## PtCuAl<sub>4</sub>(100) surface (space group I422, No. 97), t<sub>film</sub> = 6.1 Å
WC results
specific surface energy: 1.6 J/m^2

## TiSiC<sub>2</sub> (space group P6<sub>3</sub>mc, No. 186), neutral H in an interstitial position (H<sub>i</sub>), 32 atoms/cell
GGA-PBE results
largest atomic shift in the host crystal: 0.839 angstrom

## ZrSn<sub>3</sub>S<sub>4</sub>Se<sub>4</sub> (space group P3m1, No. 156), Bi substituting for S (Bi<sub>S</sub>) (site 1 of 4), substitution level 1/12
PBE+D3(BJ) results
remark: doubtful: the moment doesn't fit the electron count, so bands are partly filled on this k-mesh
cell spin magnetic moment: 0.712 μB
maximum local spin moment: 0.082 μB

## SiS<sub>2</sub> (silicon disulfide), 2D form
PBE+D3 results
ionization energy: 6.6 eV

## alpha-molybdenum trichloride, 2D form, 2 ML
HSE06@PBE results
ionization energy: 5.9 eV

## alpha′-Ag<sub>3</sub>In(111) surface, t<sub>film</sub> = 9.8 Å
BLYP results
average DOS within approximately ±0.2 eV of the Fermi level: 0.419 states/eV per atom

## ZnSnO<sub>3</sub> (zinc metastannate), (001) surface slab, thickness ~12 Å, S replacing the outermost O atoms
GGA-PBE results
theoretical bandgap energy: 0.4 eV

## ordered W<sub>0.4</sub>Mo<sub>0.6</sub> (space group C2/m, No. 12)
GGA-PBE results
average DOS within approximately ±0.2 eV of the Fermi level: 0.541 states/eV per atom